Calculated properties

1. InBr3 (indium(III) bromide) (R-3, rhombohedral), indium monovacancy, in the growth that favours it most: r2SCAN+rVV10 with HSE06 band edges formation energy in the +3 charge state with the Fermi level at the valence band maximum 3.45 eV, formation energy in the +1 charge state with the Fermi level at the valence band maximum 3.88 eV, formation energy in the 0 charge state with the Fermi level at the valence band maximum 5.10 eV, formation energy in the -1 charge state with the Fermi level at the valence band maximum 6.91 eV, formation energy in the -2 charge state with the Fermi level at the valence band maximum 8.57 eV, formation energy in the -3 charge state with the Fermi level at the valence band maximum 11.46 eV
2. Cu2In2Se3S (C2, monoclinic), hydrogen interstitial, in the growth that favours it most: r2SCAN with HSE06 band edges formation energy in the +1 charge state with the Fermi level at the valence band maximum 0.95 eV, formation energy in the 0 charge state with the Fermi level at the valence band maximum 1.83 eV, formation energy in the -1 charge state with the Fermi level at the valence band maximum 2.89 eV
3. La2Si2O7 (lanthanum disilicate) (P1, triclinic), carbon atom occupying an oxygen lattice site, site 1a at 0.56 0.63 0.11, in the growth that favours it most: r2SCAN with HSE06 band edges formation energy in the +4 charge state with the Fermi level at the valence band maximum -4.79 eV, formation energy in the +3 charge state with the Fermi level at the valence band maximum -3.06 eV, formation energy in the +2 charge state with the Fermi level at the valence band maximum -2.31 eV, formation energy in the +1 charge state with the Fermi level at the valence band maximum 0.35 eV, formation energy in the -1 charge state with the Fermi level at the valence band maximum 6.79 eV, formation energy in the -2 charge state with the Fermi level at the valence band maximum 10.64 eV
4. AgGa2AsSe2 (I-4m2), Ga on Ag's site, in the growth that favours it most: r2SCAN+rVV10 with HSE06 band edges formation energy in the +2 charge state with the Fermi level at the valence band maximum 0.26 eV, formation energy in the 0 charge state with the Fermi level at the valence band maximum 1.46 eV